Calculations on BeSi₆C₆ in P3̄m1, no. 164 with hybrid DFT (HSE06) yield a net magnetic moment μ of 0.00 μB per atom. With MPB, on r2SCAN with the gap of HSE06, we obtain for Zr₃TaO₃NS₄ in P2₁, no. 4 a minimum waveguide pitch (two guides, λ = 532 nm) of 483 nm. Calculations on In5Ta5O4(CN2)F20 in P4/nmm with hybrid DFT (HSE06) yield a calculated minimum direct band gap of 3.97 eV, a bandgap calculated with spin–orbit coupling (SOC) of 3.82 eV, a crystallographic density Dx of 4.24 g/cm3 and an energy above the convex hull of competing phases of 29 meV atom⁻¹. With DFT (r2SCAN), we obtain for RuSb₂O₆ in P4₂/mnm, no. 136 a bulk modulus B0 of 190 GPa. Calculations on BaPbIn12Te20 in C2 (temperature: 300) with Boltzmann equation in PET-MAD, on a structure that the potential relaxed and DFT didn't yield an average κL at 300 K (MLIP, BTE) of 0.63 W m⁻¹ K⁻¹, a κph at 300 K along the most thermally conductive direction, from the BTE using a machine learning potential (MLP) of 0.84 W m⁻¹ K⁻¹, a κL along the lowest-κ direction at 300 K (MLIP, BTE) of 0.44 W m⁻¹ K⁻¹, a highest-to-lowest directional ratio of lattice thermal conductivity κl at 300 K obtained by solving the BTE with a machine learning potential (MLP) of 1.88, a Tr(κL)/3 of the isotope-pure crystal at 300 K from the phonon Boltzmann equation with an ML interatomic potential of 0.63 W m⁻¹ K⁻¹ and an average phonon broadening relative to mode frequency at 300 K from the BTE with a machine-learning force field of 1.89 %. Calculations on Hf₁₁C₈Cl₆ in P3m1, no. 156 with r2SCAN, from the optical spectrum yield a ħω_p (Drude) of 2.71 eV. Calculations on ZnGeN2 in P-4m2 with HSEsol yield a calculated band-gap energy of 2.62 eV. Measurements on ZnGeN2 (orthorhombic, Pna21) find a band gap of 3.3 eV (direct). Calculations on the (101̄2) surface of beryllium tungsten oxide (BeW₃O₇) in P6₃, no. 173 with DFT (r2SCAN) (remark: may be polar) yield a γ_surf of 1.86 J m-2. With r2SCAN+U, quasi-harmonic to first order, we obtain for platinum titanium oxide (Pt₂TiO₆) in Pnma, no. 62 an αV/3 (300 K, r2SCAN+U) of 4.0 10⁻⁶/K, a linear expansion coefficient α averaged over 300–1000 K using r2SCAN with a Hubbard U correction of 5.4 10⁻⁶/K, a r2SCAN+U Grüneisen parameter γ at 300 K of 0.49 and a thermal pressure coefficient (∂P/∂T)_V at 300 K (r2SCAN+U) of 1.25 MPa/K. With DFT (r2SCAN), we obtain for intermetallic La₄In₃ in R3̄, no. 148 a max. atomic moment of 0.32 μ_B, a spontaneous magnetization of 0.00 T, a magnitude of the spin polarisation of the Fermi-level density of states of 0.00 % and an energy by which FM order is favored over the best competing order of -13 meV per magnetic atom. Calculations on cesium ytterbium cadmium fluoride (Cs₂YbCdF₆) in Fm3̄m, no. 225 with DFT (r2SCAN) yield a V/N of 18.8 Å³/atom. With DFT (PBEsol), we obtain for tungsten rhenium nitride (WRe₂N) in P6̄m2, no. 187 a crystallographic density Dx of 19.14 g/cm3, an energy above the convex hull of competing phases of 50 meV atom⁻¹ and a total DOS at the Fermi energy of 0.39 per eV per atom.